Simulation summary

reaction Al(N(CH3)2)(Cp)* → Al(Cp)* + N(CH3)2* on Al/Cu-terminated θ-CuAl2(101)
functional: harmonic transition-state theory on RPBE//rev-vdW-DF2
log10 of the forward rate constant in s⁻¹ (200 °C): 10.0
log10 of the forward rate constant in s⁻¹ (300 °C): 10.5
log10 of the forward rate constant in s⁻¹ (400 °C): 10.9
log10 of the backward rate constant in s⁻¹ (300 °C, per site at unit coverages): 8.2